Calculated properties

gas-phase dissociative electron attachment e⁻ + AsMe2(OiPr) → AsMe(OiPr) + CH3⁻ | CCSD(T)//ωB97X-D3(BJ) (remark: not checked against measurements) | thermochemical threshold energy at 0 K: 2.64 eV
gas-phase ion-pair formation e⁻ + YCp2Br → YCp2⁺ + Br⁻ + e⁻ | B2GP-PLYP-D3(BJ)//ωB97X-D3(BJ) (remark: not checked against measurements) | thermochemical threshold energy at 0 K: 6.48 eV
gas-phase dissociative ionization e⁻ + YH(OEt)2 → Y(OEt)2⁺ + H + 2 e⁻ | CCSD(T)//ωB97X-D3(BJ) (remark: not checked against measurements) | thermochemical threshold energy at 0 K: 8.35 eV
the gas-phase dissociative electron attachment e⁻ + P(NH2)(OtBu)2 → P(NH2)(OtBu) + OtBu⁻ | r2SCAN-D4//ωB97X-D3(BJ) (remark: not checked against measurements) | thermochemical threshold energy at 0 K: 1.89 eV
gas-phase loss of neutral bis(trimethylsilyl)amido from BCl2(hmds) on electron-impact ionization, giving BCl2⁺ and 2 e⁻, hmds: bis(trimethylsilyl)amido | PBE0-D3(BJ)//ωB97X-D3(BJ) (remark: not checked against measurements) | thermochemical threshold energy at 0 K: 12.91 eV
gas-phase ion-pair formation e⁻ + MgCp(SiH3) → Mg(SiH3)⁺ + Cp⁻ + e⁻ | PBE0-D3(BJ)//ωB97X-D3(BJ) (remark: not checked against measurements) | thermochemical threshold energy at 0 K: 8.33 eV
gas-phase dissociative electron attachment e⁻ + Mg(OH)(Me-amd) → Mg(Me-amd) + OH⁻, Me-amd: N,N'-dimethylacetamidinato | PBE0-D3(BJ)//ωB97X-D3(BJ) (remark: not checked against measurements) | thermochemical threshold energy at 0 K: 3.08 eV
gas-phase dissociative ionization e⁻ + P(NEtMe)2(OH) → P(NEtMe)(OH) + NEtMe⁺ (rearranged) + 2 e⁻ | r2SCAN-D4//ωB97X-D3(BJ) (remark: not checked against measurements) | thermochemical threshold energy at 0 K: 8.08 eV
gas-phase dissociative electron attachment e⁻ + PMe2(tBu) → PMe(tBu) + CH3⁻ | PBE0-D3(BJ)//ωB97X-D3(BJ) (remark: not checked against measurements) | thermochemical threshold energy at 0 K: 3.10 eV
gas-phase dissociative ionization e⁻ + MnCp(CO)2(CNMe) → Mn(CO)2(CNMe)⁺ + Cp + 2 e⁻, CNMe: methyl isocyanide | PBE0-D3(BJ)//ωB97X-D3(BJ) (remark: the double hybrid and the other functionals disagree) | thermochemical threshold energy at 0 K: 9.88 eV
the gas-phase dissociative ionization e⁻ + In(OH)(Me-amd)2 → In(OH)(Me-amd)⁺ + Me-amd + 2 e⁻, Me-amd: N,N'-dimethylacetamidinato | B2GP-PLYP-D3(BJ)//ωB97X-D3(BJ) (remark: not checked against measurements) | thermochemical threshold energy at 0 K: 9.55 eV
gas-phase dissociative ionization e⁻ + Se(NH2)(OtBu) → Se(OtBu)⁺ + NH2 + 2 e⁻ | r2SCAN-D4//ωB97X-D3(BJ) (remark: not checked against measurements) | thermochemical threshold energy at 0 K: 10.46 eV
the gas-phase dissociative electron attachment e⁻ + LaH(OiPr)2 → LaH(OiPr)⁻ + OiPr | PBE0-D3(BJ)//ωB97X-D3(BJ) (remark: not checked against measurements) | thermochemical threshold energy at 0 K: 4.07 eV
the gas-phase dissociative ionization e⁻ + Mg(OH)(Me-amd) → Mg(Me-amd) + OH⁺ + 2 e⁻, Me-amd: N,N'-dimethylacetamidinato | r2SCAN-D4//ωB97X-D3(BJ) (remark: not checked against measurements) | thermochemical threshold energy at 0 K: 17.71 eV
gas-phase dissociative ionization e⁻ + SnCl2(NEtMe) → SnCl(NEtMe)⁺ + Cl + 2 e⁻ | CCSD(T)//ωB97X-D3(BJ) (remark: not checked against measurements) | thermochemical threshold energy at 0 K: 10.02 eV
gas-phase dissociative electron attachment e⁻ + Cu(acac)(thf) → Cu(acac)⁻ + THF, acac: acetylacetonato, thf: tetrahydrofuran | PBE0-D3(BJ)//ωB97X-D3(BJ) (remark: not checked against measurements) | thermochemical threshold energy at 0 K: 0.45 eV
gas-phase dissociative electron attachment e⁻ + GaMe2(SiMe3) → GaMe2⁻ + SiMe3 | CCSD(T)//ωB97X-D3(BJ) (remark: not checked against measurements) | thermochemical threshold energy at 0 K: 1.95 eV
NbCl5⁻/NbCl5(py) DEA channel (gas phase, intact pyridine as the neutral fragment), py: pyridine | ωB97M-V//ωB97X-D3(BJ) (remark: not checked against measurements) | thermochemical threshold energy at 0 K: -2.27 eV
gas-phase dissociative ionization e⁻ + Ga(SiMe3)Cl2 → Ga(SiMe3)Cl + Cl⁺ + 2 e⁻ | CCSD(T)//ωB97X-D3(BJ) (remark: not checked against measurements) | thermochemical threshold energy at 0 K: 17.25 eV
gas-phase dissociative ionization e⁻ + Ge(NMe2) → Ge + NMe2⁺ (rearranged) + 2 e⁻ | CCSD(T)//ωB97X-D3(BJ) (remark: not checked against measurements; an atom's spin-orbit lowering may be too small) | thermochemical threshold energy at 0 K: 8.97 eV
gas-phase dissociative electron attachment e⁻ + WOCl4(thf) → WOCl3(thf)⁻ + Cl, thf: tetrahydrofuran | B2GP-PLYP-D3(BJ)//ωB97X-D3(BJ) (remark: not checked against measurements; a ground state's spin is unsure) | thermochemical threshold energy at 0 K: 1.30 eV
gas-phase ion-pair formation e⁻ + GaF3(OMe2) → GaF2(OMe2)⁺ + F⁻ + e⁻ | CCSD(T)//ωB97X-D3(BJ) (remark: not checked against measurements) | thermochemical threshold energy at 0 K: 9.34 eV
gas-phase dissociative electron attachment e⁻ + MgPhCl → MgPh + Cl⁻ | PBE0-D3(BJ)//ωB97X-D3(BJ) (remark: not checked against measurements) | thermochemical threshold energy at 0 K: 1.17 eV
gas-phase dissociative ionization e⁻ + YPhCl2 → YPhCl⁺ + Cl + 2 e⁻ | ωB97M-V//ωB97X-D3(BJ) (remark: not checked against measurements) | thermochemical threshold energy at 0 K: 11.18 eV
gas-phase dissociative ionization e⁻ + Mg(tBu)2 → Mg(tBu)⁺ + tBu + 2 e⁻ | PBE0-D3(BJ)//ωB97X-D3(BJ) (remark: not checked against measurements) | thermochemical threshold energy at 0 K: 7.97 eV
the gas-phase ion-pair formation e⁻ + Ge(hmds)(OH) → Ge(OH)⁺ + hmds⁻ + e⁻, hmds: bis(trimethylsilyl)amido | r2SCAN-D4//ωB97X-D3(BJ) (remark: not checked against measurements) | thermochemical threshold energy at 0 K: 8.25 eV
the gas-phase dissociative ionization e⁻ + Pt(MeCp)Me2(NH2) → PtMe2(NH2)⁺ + MeCp + 2 e⁻ | r2SCAN-D4//ωB97X-D3(BJ) (remark: not checked against measurements) | thermochemical threshold energy at 0 K: 9.58 eV
gas-phase dissociative electron attachment e⁻ + Zr(NH2)3(NMe2) → Zr(NH2)3⁻ + NMe2 | CCSD(T)//ωB97X-D3(BJ) (remark: not checked against measurements) | thermochemical threshold energy at 0 K: 3.52 eV
gas-phase dissociative electron attachment e⁻ + NbO(OH)(OiPr)2 → Nb(OH)(OiPr)2 + O⁻ | r2SCAN-D4//ωB97X-D3(BJ) (remark: not checked against measurements; a ground state's spin is unsure) | thermochemical threshold energy at 0 K: 6.62 eV
gas-phase dissociative electron attachment e⁻ + In(OH)(Me-amd)2 → In(Me-amd)2⁻ + OH, Me-amd: N,N'-dimethylacetamidinato | PBE0-D3(BJ)//ωB97X-D3(BJ) (remark: not checked against measurements) | thermochemical threshold energy at 0 K: 2.48 eV
the gas-phase ion-pair formation e⁻ + Co(CO)(NO)(py) → Co(CO)(NO)⁻ + pyridine⁺ + e⁻, py: pyridine | ωB97M-V//ωB97X-D3(BJ) (remark: not checked against measurements; spin-contaminated) | thermochemical threshold energy at 0 K: 8.88 eV
gas-phase ion-pair formation e⁻ + P(SMe)3 → P(SMe)2⁺ + SMe⁻ + e⁻ | PBE0-D3(BJ)//ωB97X-D3(BJ) (remark: not checked against measurements) | thermochemical threshold energy at 0 K: 7.66 eV